DFT results

an isolated pair of neutral Ba and Hg atoms, lowest electronic state found / scalar-relativistic r2SCAN / energy spacing of the two most stable electronic configurations identified at an interatomic distance of 0.4 Å 0.08 eV / energy spacing of the two most stable electronic configurations identified at an interatomic distance of 0.6 Å 0.17 eV / energy spacing of the two most stable electronic configurations identified at an interatomic distance of 0.7 Å 0.56 eV / energy spacing of the two most stable electronic configurations identified at an interatomic distance of 0.8 Å 0.06 eV / energy spacing of the two most stable electronic configurations identified at an interatomic distance of 0.9 Å 0.07 eV / energy spacing of the two most stable electronic configurations identified at an interatomic distance of 1 Å 0.48 eV
short-circuited Pt(111)/wurtzite Al0.67Sc0.33N(0001)/Pt(111) capacitor, 8 cation planes thick, ordered alloy with zigzag chains of the rarer cation, fcc Pt strained to fit the film, abrupt single-domain model, with 1/3 N removed and 1/3 O added for each outermost cation at its top interface, polarized away from the top interface / LDA on r2SCAN+rVV10 geometries (remark: not checked against measurements) / ΔΦ_Bn (top interface, vs. stoichiometric interface) 0.15 eV
rhodium–silver neutral-atom pair in isolation, lowest-energy state found, zero impact parameter, as a function of c.m. collision energy / scalar-relativistic r2SCAN (remark: not checked against measurements) / turning-point distance for a collision energy of 1 eV 1.977 angstrom / turning-point distance for a collision energy of 3 eV 1.874 angstrom / turning-point distance for a collision energy of 10 eV 1.676 angstrom / turning-point distance for a collision energy of 30 eV 1.445 angstrom / turning-point distance for a collision energy of 100 eV 1.174 angstrom / turning-point distance for a collision energy of 300 eV 0.929 angstrom
zinc blende BP (F-43m), Ge_P defect, net charge -1 per defect, number density 1 x 10^20/cm^3, scattering by free charge carriers excluded / r2SCAN + T-matrix and Boltzmann transport (remark: this method missed its lab check on dopants that give free carriers) / average phonon-defect scattering rate at 1.5 THz due to the mass difference only 0.067 ns⁻¹ / average phonon-defect scattering rate at 2 THz due to the mass difference only 0.23 ns⁻¹ / average phonon-defect scattering rate at 3 THz due to the mass difference only 1.5 ns⁻¹ / average phonon-defect scattering rate at 4 THz due to the mass difference only 7.4 ns⁻¹ / average phonon-defect scattering rate at 6 THz due to the mass difference only 150 ns⁻¹ / average phonon-defect scattering rate at 8 THz due to the mass difference only 84 ns⁻¹
cyclo[CH2CH2CH2CHCH]* on Al/Rh-terminated RhAl(110) / detailed balance with unit sticking on optB88-vdW//rev-vdW-DF2 (remark: the same calculation in rev-vdW-DF2 missed its lab check on binding energies) / log10 of the thermal desorption rate constant k_des in s⁻¹ at 200 °C 6.0 / log10 of the thermal desorption rate constant k_des in s⁻¹ at 300 °C 8.0 / log10 of the thermal desorption rate constant k_des in s⁻¹ at 400 °C 9.4
hydroxylated monoclinic HfO2(-111), with 2.3 terminal OH and 2.3 bridging OH per nm², reaction O-H* + AlCl3 → O-AlCl2* + HCl (first ligand exchange), 1.31 nm² cell / rev-vdW-DF2//r2SCAN+rVV10 (remark: r2SCAN+rVV10 missed its lab check on barriers; other bonds change too; the saddle covers only part of the step; the saddle may be that of another motion) / activation barrier (from the start of the path) 0.01 eV / TS energy relative to isolated reactants -1.82 eV / overall activation energy (maximum energy increase from any state to any later state, including desorption) 1.25 eV
non-crystalline In–Ga–Zn oxide with [In]:[Ga]:[Zn] = 1:3:2, O atom (bonded to 3 Ga; to 1 In and 2 Ga without the defect; 3.36 Å from the defect) at an O vacancy (charge +2; the missing O was bonded to 1 In, 1 Ga and 1 Zn; nearest metals In at 2.4 Å, Zn at 2.4 Å, Ga at 3.2 Å, Ga at 3.3 Å and In at 3.4 Å) / r2SCAN (remark: such values missed their lab check; a learned potential made the glass; includes a lasting rearrangement of the glass; the sign means little, as η is near 1) / C_Q(¹⁷O) 5.67 MHz / quadrupole asymmetry parameter η 0.92
OSG network (SiCOH) of composition Si32C16O48H32 whose bridging units are 25% CH2, reaction Si-O + HBr → Si-Br + H-O of one molecule with one Si-O bond, scissile bond of 1.64 Å chosen to give a low-energy transition structure, attacked Si center bearing 3 O and 1 C, departing O 2-fold coordinated by Si with a bond angle of 135° / rev-vdW-DF2 on r2SCAN+rVV10 geometries (remark: not checked against measurements; the glass is a bond-switching model) / insertion energy of the intact molecule from the gas phase to a site beside the bond in the empty glass -0.06 eV
fourth transition state in the aqueous cleavage of the Si-N bond of Si(NH2)2F-NHSiH3 (a cluster model of silicon nitride) by water (helped by F⁻), 3 further explicit waters, etchant at 1 mol/L, associative path; at this point: Si-N breaks / ωB97M-V/SMD//B3LYP-D4 / Wiberg bond order between the central Si and the leaving N 0.20 / intrinsic atomic orbital partial charge on the central silicon atom 1.82 e / charge of the departing N atom in the intrinsic atomic orbital basis -0.97 e
W(110) (clean surface), reaction [C6H4N3]H* + HfCl4 → [C6H4N3]HfCl3* + HCl at a full inhibitor layer of benzotriazole (bound by benzotriazole → C6H5N3*; 2.0 per nm²), supercell area 1.48 nm², p_gas = 10 Pa / transition-state theory on rev-vdW-DF2//r2SCAN+rVV10 (remark: not checked against measurements; an unconfirmed saddle; with estimated vibrations) / decadic logarithm of the rate coefficient in s⁻¹ for reaction out of the adsorbed state at 250 °C -0.5
non-crystalline In–Ga–Zn oxide with [In]:[Ga]:[Zn] = 2:1:1, Ga atom (neighbours O at 1.78, 1.84 and 1.89 Å; H at 1.71 Å; nearest metal Zn at 2.98 Å; 1.71 Å from the defect) at an O vacancy holding one H (charge -1; as H on metal; the missing O was bonded to 1 In and 2 Ga; nearest metals Ga at 1.9 Å, In at 2.0 Å, Ga at 2.7 Å, Zn at 3.1 Å and Zn at 3.3 Å) / LAK ΔSCF on r2SCAN geometries (remark: not checked against measurements; a learned potential made the glass; it may ionize in a larger cell; metals trap two of the electrons, and in HSE06 such forms are almost never as stable as charge +1; without the cell's charged background, about 0.2 eV higher per unit of positive charge) / Ga 2p XPS binding energy shift vs. the mean over Ga atoms in the defect-free film 0.20 eV
Si3N4 on the polar faces of Al0.25Ga0.75N, N atom (bonded to 3 Ga at 1.88 Å; 5.6 Å from the defect's centre; 0.8 Å into the Al0.25Ga0.75N from the interface at the N face (000-1) of Al0.25Ga0.75N) at an N vacancy (charge -1; 2.3 Å into the amorphous Si3N4 from the interface at the N face (000-1) of Al0.25Ga0.75N) in a stack / r2SCAN ΔSCF on HSE06 geometries (remark: atoms' shifts narrowly missed their lab check; one small model of the interface; includes a wider rearrangement of the stack; a bond of the stack has broken) / N 1s core-level shift relative to the same atom in the defect-free structure -0.17 eV
Os1 Si1 (Pm-3m), off-center O on the Os site / RPBE (remark: not checked against measurements) / formation energy relative to the most stable O site in the extreme Os-rich limit, where a native defect has zero formation energy 0.12 eV / formation energy relative to the most stable O site in the extreme Si-rich limit, where a native defect has zero formation energy 0.00 eV / formation energy relative to the most stable O site, at the midpoint of the chemical potential range 0.00 eV
H interstitial defect in a low-density amorphous InGaZnO4 network (4.75 g cm⁻³), averaged over sites / DD-PBE0 (remark: a learned potential made the glass; not checked against measurements; in r2SCAN it would probably ionise first at some sites; a larger cell would probably lower r2SCAN's barrier at some sites) / smallest single-jump barrier for metal-bonded H to form a hydroxyl group, charge state -1 1.33 eV
clean wz-ZnO(10-10) surface, Cl atom (in Cl2Hf; bonded to Hf, and to Zn of the surface; one of 2 alike) of the adsorbed product of the step HfCl3* → HfCl2* + Cl* (earlier: HfCl4 dissociates at its bond to Cl), surface concentration Γ = 0.75 nm⁻² / HSE06 ΔSCF on r2SCAN+rVV10 geometries (remark: its lab check passed, but had no case like this; the product may have lower forms) / chlorine 2p3/2 ionisation energy referred to the adsorbate-free surface's vacuum level after calibration against a single measured line 204.10 eV
substitutional V on the Mo site next to a vacancy of S in a freestanding 2H-MoS2 monolayer / HSE06 (remark: such sites, shapes and spins missed their lab check) / d(V–S) to the nearest neighbour at q = +1 2.21 angstrom / q_Bader(V), charge state +1 1.44 e / net spin magnetic moment (q = 0) 1 Bohr magnetons / d(V–S) to the nearest neighbour at q = 0 2.28 angstrom / q_Bader(V), charge state 0 1.41 e / net spin magnetic moment (q = -1) 0.0 Bohr magnetons
diamond cubic Si (Fd-3m), Ag on Si's site, in its lowest form at each charge / DD-r2SCAN (remark: the spin is unsure) / lowest principal value of the defect elastic dipole, q = -1, Fermi energy at the valence-band maximum (expansion positive) -6.8 eV / middle eigenvalue of the elastic dipole tensor, charge state -1, E_F at the valence band maximum (positive for lattice expansion) 6.5 eV / maximum principal elastic dipole, charge -1, E_F − E_VBM = 0 (positive for expansion) 6.5 eV
the gas-phase dissociative electron attachment e⁻ + ZnCl(NiPr2) → Zn(NiPr2)⁻ + Cl / r2SCAN-D4//ωB97X-D3(BJ) (remark: not checked against measurements) / thermodynamic threshold (T = 0 K) 3.41 eV
gas-phase reaction HfCp2Cl2 + C6H5OH → Hf(OC6H5)CpCl2 + CpH, second reactant: a molecular model of a phenolic hydroxyl; surface modeled: an oxidised carbon mask, or a resist / ωB97X-D3(BJ) / d(Hf–O) of the new bond in the first product 1.93 angstrom / Mayer bond order of the first product's new hafnium–oxygen bond 1.05 / net atomic charge of Hf in the first product by Hirshfeld partitioning 0.62 e / H-C distance (new bond, second product) 1.11 angstrom / Mayer bond order between the newly bonded H and C atoms in the second product 0.92
β-Si3N4 (P63/m), Mn_Si defect, charge 0, spin 3/2, about Cs symmetry, nucleus: Mn with 4 N at 1.80 to 1.85 Å, part of the defect and with the most spin / PBEsol on HSE06 geometries / integrated spin magnetization in the atom's Voronoi volume 2.493 electrons
Si2H6 adsorbed on Ni/Si-terminated NiSi(111) precovered with 2.6 Si per nm², 1.16 nm² cell / r2SCAN+rVV10//rev-vdW-DF2 (remark: the same calculation in rev-vdW-DF2 missed its lab check on clean surfaces) / adsorption energy (negative values indicate binding) -0.37 eV
SiMe3(OEt) adsorbed on bare Cu(111), non-dissociative adsorption, θ = 0.67 nm⁻² / r2SCAN+rVV10 / net atoms-in-molecules (Bader) charge on the adsorbate -0.04 e / work function change upon adsorption -0.81 eV
reaction 7 Al(CH3)3(g) + TiF4(g) → Al3Ti(s) + 4 AlF(g) + 21 CH3(g) / ωB97M(2) with measured sublimation enthalpies and rev-vdW-DF2's formation energy of the solid (remark: the same calculation in ωB97M-V missed its lab check) / ΔH(298 K) of reaction 40.59 eV
B(NH2)2⁻ + F dissociation channel of electron attachment to an isolated BF(NH2)2 molecule / PBE0-D3(BJ)//ωB97X-D3(BJ) (remark: not checked against measurements) / thermodynamic threshold (T = 0 K) 7.11 eV